Q: What does r²SCAN give for an Ag dopant on a Mn site in magnesium manganese hafnium selenide MgMnHfSe₄ [Imma, no. 74] (on 1 of 4 sublattice sites) (remark: doubtful: the moment doesn't fit the electron count, so bands are partly filled on this k-mesh)?
A: The net μ_spin per cell is 5.181 Bohr magnetons and the maximum atom-resolved spin moment is 4.477 Bohr magnetons.